{"formula": "amorphous phase of In-Ga-Zn-O with 1:3:6 cation stoichiometry", "case": "O atom (bonded to 1 Ga and 2 Zn at 1.79 to 1.97 Å) (the higher in coupling of 2 such), pristine structure from quench run 2", "xc": "HSE06 on r2SCAN geometries", "remark": "such values missed their lab check; a learned potential made the glass", "electric quadrupole coupling constant C_Q of the O-17 nucleus [MHz]": 4.84}